Computed values

Calculations on monoclinic C6H8N2O4S (space group P21/m, no. 11) with rVV10 yield a mean electron mass of 2.78 m_e.

With optPBE-vdW, we obtain for monoclinic arsenic pentachloride (space group P21/c, no. 14) a mean electron mass of 1.08 m_e.

Calculations on Rb2TiWN4 (space group I-4) with GGA-PBEsol yield a mean electron mass of 0.57 m_e.

With WC, we obtain for K2Cu3Br5 (space group C2/m) a mean electron mass of 0.29 m_e.